With RPBE on r²SCAN+rVV10 geometries, we obtain for a ferroelectric Pca2_1 Hf$_{0.5}$Zr$_{0.5}$O$_{2}$(001) film sandwiched between W(110) electrodes under short-circuit conditions (8 cation planes thick, ordered alloy, bcc W strained to fit the film, abrupt single-domain model, polarization counted from cubic fluorite, with Nb in place of all the outermost cations and 1/2 O added for each outermost cation at its top interface, polarized away from the top interface) (remark: the same calculation in HSE06 missed its lab check) an electron injection barrier at the electrode from which the polarization points away of 1.54 eV, an electron barrier height for polarization directed toward the interface of 1.71 eV, a p-type Schottky barrier with polarisation pointing away from the interface of 2.63 eV and a hole injection barrier at the electrode to which the polarization points of 2.46 eV.

With RPBE-D3//r²SCAN+rVV10, we obtain for HfCp(NMe2)3 adsorbed on bare AlN(10-10) (intact molecule, surface coverage 0.59 nm^-2) (remark: not checked against measurements; partly dissociated, with a bond stretched by over 18%; at best metastable, as a reacted form is lower in r2SCAN+rVV10) a ΔE$_{ads}$ (negative means binding) of -3.92 eV.

Calculations on the removal of one surface atom as AgI(g) on bare Ag(111) following iodine adsorption, 3.5 × 10¹⁴ cm⁻² I added (surface area of 0.86 nm² per cell) with RPBE//r²SCAN+rVV10 (remark: not checked against measurements; an upper bound) yield an energy cost of removal at the easiest site found, with any ligands abstracted from the surface of 1.92 eV.

With DD-PBE0 on HSE06 geometries, we obtain for the (Ti$_{\mathrm{In}}$ + Vac$_{\mathrm{In}}$) complex in bixbyite In$_{2}$O$_{3}$ (No. 206) (charge -1, spin 1/2, on the In site with 6 O at a mean 2.18 Å and the In site with 6 O at a mean 2.19 Å, about C1 symmetry, nucleus: Ti with 6 O at 1.82 to 2.22 Å, part of the defect, 5.28 Å from the atom with the most spin) (remark: this charge is never the stable one) a ∫(ρ↑ − ρ↓) dV over the atom's Voronoi cell of 0.000 electrons.

With HSE06 hybrid DFT, we obtain for F on O's site in amorphous Ga-Zn oxide (Ga:Zn = 1:5) (at an O site originally bonded to Zn at 1.82 Å, Zn at 2.05 Å, Zn at 2.12 Å, Zn at 2.18 Å) (remark: a learned potential made the glass; not checked against measurements; one site in one model) an O vacancy filling energy relative to ½F$_{2}$ (q = 0 empty, q = +1 filled, E$_{F}$ at the CBM, negative if exothermic) of -3.82 eV and an O vacancy filling energy relative to ½F$_{2}$ (q = +2 empty, q = +1 filled, E$_{F}$ at the CBM, negative if exothermic) of -4.33 eV.

With ωB97X-D3(BJ), we obtain for the TS of the oxidative addition IrCl3(g) + HCl(g) → IrHCl4(g) (on the triplet surface) an unsigned imaginary frequency ν$_{i}$ of 750 1/cm, a Hirshfeld fragment charge (first reactant) of 0.00 e and a spin density summed over the first reactant's atoms of 2.01.

Calculations on Mg dissolved in Al$_{3}$Sc intermetallic (No. 221) (rich limits from the elemental reference phases or the onset of spontaneous vacancy formation, neglecting secondary compound phases) with optB86b-vdW on r²SCAN geometries (remark: the same calculation in r2SCAN missed its lab check) yield an Al-rich equilibrium activation enthalpy of diffusion via V_Al, with its most stable site as the zero of energy of 2.60 eV and a Q (V_Al mechanism, equilibrium, Sc-rich, from the most stable site) of 1.80 eV.

Calculations on an N atom (in C12H31MoN4; bonded to C and Mo) of the adsorbed product of the step O-H* + Mo(NtBu)2(NMe2)2 → O-Mo(NtBu)(NHtBu)(NMe2)2* on hydroxylated α-cristobalite SiO$_{2}$(101) (single silanols, 4.9 OH/nm²) (coverage 0.61 × 10¹⁴ cm⁻²) with PBEsol ΔSCF on r²SCAN+rVV10 geometries (remark: its lab check passed, but had no case like this; the product may have lower forms) yield a N 1s core-level binding energy (CLBE, from the surface's pre-adsorption vacuum level, aligned to one measured peak) of 403.48 eV.

Calculations on the reaction H2 → H* + H* on bare Cu(100) surface (1.01 nm² periodic slab, gas held at 10 Pa) with transition-state theory on r²SCAN+rVV10 (remark: this method missed its lab check on barriers) yield an E$_{a}$(from adsorbed state, 250 °C) in the Arrhenius rate law of 0.21 eV, a log10(ν / s⁻¹) of the reaction out of the adsorbed state at 250 °C of 12.0, a log10[k(250 °C)/s⁻¹] for the adsorbed precursor state reacting of 10.0, a log10 of the reverse rate constant in s⁻¹ at 250 °C of 4.1 and a log10 of the reaction probability per surface collision at 250 °C of -3.9.

With r²SCAN+rVV10, we obtain for the etch step *TaCl3 + *Cl → TaCl4(g) (the Ta is an adatom, and takes Cl from the terrace) on Ta(110) with 4.9 Cl per nm² on its terrace (1.23 nm² cell) (remark: not checked against measurements; the open-shell product is less sure; the product is barely a minimum) a desorption energy of the product molecule of 4.40 eV.

Calculations on the reaction GaCH3(g) + H* → GaH(CH3)* (insertion in a surface bond) at a surface Si atom on H-passivated Si(110) (in-plane supercell area of 1.25 nm²) with transition-state theory on rev-vdW-DF2//r²SCAN+rVV10 (remark: not checked against measurements) yield a decadic logarithm of the rate of passage over the barrier (s⁻¹ per empty site) starting from gas at 1 Torr and 400 °C of -0.1, a decadic logarithm of the rate of passage over the barrier (s⁻¹ per empty site) starting from gas at 1 Torr and 600 °C of 0.5, a decadic logarithm of the rate of passage over the barrier (s⁻¹ per empty site) starting from gas at 1 Torr and 800 °C of 0.9, a decadic logarithm of the rate of passage over the barrier (s⁻¹ per empty site) starting from gas at 1 Torr and 1000 °C of 1.2, a log10(k/s⁻¹) from the adsorbed state at 400 °C of 7.8 and a log10(k/s⁻¹) from the adsorbed state at 600 °C of 8.8.

Calculations on rs-SrO (stress-free, space group Fm-3m, pseudocubic axes a ≤ b ≤ c) with r²SCAN+rVV10 (remark: not checked against measurements; from finite fields, so perhaps 2-3% low) yield an aa component of the electronic dielectric tensor of 3.51, an ion-clamped dielectric constant along b of 3.51 and an optical dielectric constant along the c axis of 3.51.

Calculations on a surface Ir atom (bonded to 9 Ir, and to Zn of the adsorbate; level with the adsorbate-free surface's top heavy atom; one of 3 alike) beside the adsorbed product of the step ZnEt* → Zn* + Et* (earlier: ZnEt2 dissociates at its bond to Et) on pristine Ir(111) (coverage 0.98 × 10¹⁴ cm⁻²) with r²SCAN+rVV10 (remark: the product may have lower forms) yield a shortest Ir–Ir bond length of 2.66 Å, a longest Ir-Ir bond distance of 2.80 Å and a substrate–adsorbate bond distance d(Ir–Zn) of 2.53 Å.

With r²SCAN+rVV10, we obtain for Mg/Si co-substituted wurtzite Al$_{0.67}$Sc$_{0.33}$N with cation-site fractions of 4.17% Mg and 4.17% Si (zero pressure, one Al$_{28}$Sc$_{16}$Si$_{2}$Mg$_{2}$N$_{48}$ SQS) an average effective coordination number of Mg of 4.0, an average bond length of Mg of 2.052 Å, an average effective coordination number of N of 3.7 and an average bond length of N of 1.940 Å.

Calculations on AlMe3 adsorbed on TiN(111), with a full layer of O in the places of the next N, and H on one O in three (intact molecule, surface coverage 1.08 nm^-2) with r²SCAN+rVV10 (remark: an idealized termination) yield a surface deformation energy of 0.27 eV, a deformation energy of the adsorbate of 0.73 eV, an interaction energy of the strained adsorbate and surface in the distortion/interaction analysis of -2.70 eV and a nonlocal correlation contribution to the adsorption energy (dispersion) of -0.43 eV.

Calculations on a free-standing 2.95 nm thick (110) film of RuAl (Pm-3m) (14 atomic layers, with 7.9 N atoms/nm² adsorbed in an ordered layer on the top face) with RPBE on rescaled r²SCAN geometries (remark: functionals differ widely on its moments) yield a DOS at E$_{F}$ per conductor atom of 0.864 states/(eV atom).

With LAK on r²SCAN geometries, we obtain for an O atom (bonded to 4 In; 2.72 Å from the defect) at an O vacancy (charge 0; the missing O was bonded to 4 In; nearest metals In at 1.9 Å, In at 2.1 Å, In at 2.3 Å, In at 2.3 Å and In at 3.4 Å) in a-In–Ga–Zn–O with cation ratio In:Ga:Zn = 10:1:1 (remark: such values missed their lab check; a learned potential made the glass) a NQCC C_Q for ¹⁷O of -1.94 MHz.

Calculations on the aqueous cleavage of the Ge-Te bond of GeH2(OH)-TeGeH3 (a cluster model of GeTe) by HCl (3 further explicit waters, etchant at 1 mol/L, its parts already together, direct path with no adduct) with ωB97M-V/C-PCM//B3LYP-D4 (remark: this method missed its lab check; the change with temperature is unreliable) yield a log10(k$_{Eyring}$/s⁻¹) per bond at 80 °C with 1 mol/L pre-associated etchant of 1.9.

Calculations on interstitial H in amorphous In-Ga-Zn-O with an In:Ga:Zn atomic ratio of 1:2:1 (q = +1, hydroxyl, d(O–Ga) = 2.03 Å, d(O–Zn) = 2.04 Å, d(O–In) = 2.16 Å, d(H···O) = 1.81 Å to the next O) with r2SCAN meta-GGA (remark: a learned potential made the glass; this method's wavenumbers just missed their lab check) yield a harmonic ν(O-H) of 3196 1/cm, an O–H distance of 0.994 Å and a net Bader charge of H of 0.64 e.

Calculations on the gas-phase reaction Y(OMe)3 + NH3 → Y(NH2)(OMe)2 + MeOH with PBE0-D3(BJ)//ωB97M-V (remark: not checked against measurements; the saddle lies below the separated products; the reactants first form a complex; the barrier from the reactants' complex may be much higher) yield an enthalpy of activation, ΔH‡, at T = 298 K for a single step, with separated reactants as the zero of enthalpy of -31.9 kJ/mol.

With r²SCAN+rVV10, we obtain for atomic H adsorbed on InP(100)-(2×2), ending in P dimers with one H each (coverage of 0.72 × 10¹⁴ cm⁻²) (remark: a self-trapped state could be lower; the gap nearly closes, so it's sensitive to the cell and method) a surface deformation energy of 0.51 eV, an interaction energy of the strained adsorbate and surface in the distortion/interaction analysis of -2.13 eV, a nonlocal correlation contribution to the adsorption energy (dispersion) of -0.03 eV, a ΔZPE_ads of 0.22 eV and a highest harmonic wavenumber of the adsorbate of 2366 1/cm.

With DFT-LDA, we obtain for antiparallel 2L ZrSe$_{2}$ at the AbC AcB → AbC BaC sliding midpoint (site order bottom to top, uppercase = anion, E$_{ext}$ = D/ε0 along +z (up), fixed ions) (remark: not checked against measurements; rough where the gap nearly closes) an E − E(AbC AcB) at -2 V/nm of 10.39 meV per unit cell, an E − E(AbC AcB) at -1 V/nm of 11.15 meV per unit cell, an E − E(AbC AcB) at -0.4 V/nm of 11.65 meV per unit cell, an E − E(AbC AcB) at 0 V/nm of 11.97 meV per unit cell, an E − E(AbC AcB) at 0.4 V/nm of 12.29 meV per unit cell and an E − E(AbC AcB) at 1 V/nm of 12.74 meV per unit cell.

Calculations on an O atom (neighbours Zn at 1.90 Å (which has 4 O), Zn at 1.91 Å (4 O), Zn at 1.92 Å (4 O); 3.19 Å from the defect) at an O vacancy holding one H (charge +1; as H on metal; the missing O was bonded to 1 Ga and 2 Zn; nearest metals Ga at 1.7 Å, Zn at 1.9 Å, Zn at 2.9 Å, Ga at 3.4 Å and Zn at 3.4 Å) in amorphous In-Ga-Zn oxide (In:Ga:Zn = 1:1:4) with HSE06 on r²SCAN geometries (remark: such values missed their lab check; a learned potential made the glass) yield a NQCC C_Q for ¹⁷O of 4.33 MHz and an electric-field-gradient (EFG) asymmetry η of 0.57.

Calculations on the aqueous equilibrium [CeF5(H2O)]²⁻ ⇌ [CeF5(OH)]³⁻ + H⁺ with ωB97M-V/SMD//B3LYP-D4 with 12 explicit outer waters (remark: this method missed its lab check; the method's mean absolute error on like measurements is 1.6 log units) yield a −log₁₀ K$_{a}$ (T = 25 °C) of 10.1 and a standard reaction free energy ΔG° at 25 °C of 57.5 kJ/mol.

Calculations on Er on Hf's site in HfZrO4 (Cmmm) with r2SCAN meta-GGA yield a Bader charge of the Er atom in charge state -1 of 2.22 e.

Calculations on Rh on C's site in 4H-SiC (P63mc) (on the 2a site with 4 Si neighbours at a mean 1.89 Å) with r2SCAN meta-GGA (remark: this charge state isn't settled) yield a Bader charge of the Rh atom in charge state +1 of -1.89 e and a Bader charge of the Rh atom in charge state -1 of -1.85 e.

With transition-state theory on ωB97M-V//PBE0-D3(BJ), we obtain for the gas-phase reaction BiH2(SH) → BiH + H2S (remark: not checked against measurements; the products need a change of spin) a lg(k∞/s⁻¹) at T = 200 °C of -0.8, a lg(k∞/s⁻¹) at T = 300 °C of 1.7 and a lg(k∞/s⁻¹) at T = 400 °C of 3.4.

With r²SCAN+rVV10 on rescaled PBEsol geometries, we obtain for the molybdenum impurity atom on the (0001) facet of Ru (No. 194) (close-packed type A step with a fourfold microfacet, unreconstructed (01$\bar{1}$9) vicinal slab, step types alternating between A and B, terraces of mean width 10.5 Å, 8.1 Å of step length per Mo atom) (remark: not checked against measurements) a terrace-to-step segregation energy (lowest-energy site on each, positive for enrichment at steps) of 0.18 eV, a change in step energy per unit length on moving Mo from the terrace to the step of -22 meV/Å, a log10 of the step-to-terrace site occupancy ratio (most stable site of each, dilute Boltzmann estimate at 25 °C) of 3.0, a log10 of the step-to-terrace site occupancy ratio (most stable site of each, dilute Boltzmann estimate at 200 °C) of 1.9 and a log10 of the step-to-terrace site occupancy ratio (most stable site of each, dilute Boltzmann estimate at 400 °C) of 1.3.

With r²SCAN+rVV10, we obtain for wurtzite GaN with Lu on 16.7% of the cation sites ((0001) film at +1% biaxial strain, one quasi-random Ga40Lu8N48 cell, single domain) (remark: not checked against measurements) a piezoelectric stress coefficient e$_{33}$ of 1.49 C m⁻², a piezoelectric stress coefficient e$_{31}$ of -0.47 C m⁻², a piezoelectric stress coefficient e$_{15}$ of -0.24 C m⁻² and an e$_{31}$,eff of a substrate-clamped thin film of -1.06 C m⁻².

With PBE0-D3(BJ), we obtain for the gas-phase reaction Si(tBu)(NMe2)3 → SiH(NMe2)3 + Me2C=CH2 (remark: not checked against measurements) a ΔH‡ (298 K), one step of 345.7 kJ/mol and a one-step activation entropy at 298 K and 1 bar of -14 J/(mol K).

Calculations on an O atom (bonded to 1 In and 2 Ga; to 2 In and 2 Ga without the defect; 1.96 Å from the defect) at interstitial H (charge -1; as a hydroxyl; nearest metals Zn at 2.5 Å, Ga at 2.5 Å, In at 2.7 Å, In at 2.8 Å and Ga at 3.0 Å) in a-In–Ga–Zn–O with cation ratio In:Ga:Zn = 3:2:1 with r2SCAN meta-GGA (remark: not checked against measurements; a learned potential made the glass; metals trap two of the electrons, and in HSE06 such forms are almost never as stable as charge +1; without the cell's charged background, about 0.2 eV higher per unit of positive charge; with the core hole its sign may differ) yield an initial-state contribution to the O 1s binding energy shift from the average over O atoms in the defect-free film of 0.41 eV and an initial-state O 1s core-level binding energy shift relative to the same atom in the defect-free structure of 0.04 eV.

With r2SCAN meta-GGA, we obtain for Ti2Ni-type Hf$_{2}$Rh (at the r2SCAN equilibrium geometry) an average Fermi velocity of 2.33 ×10⁵ m/s.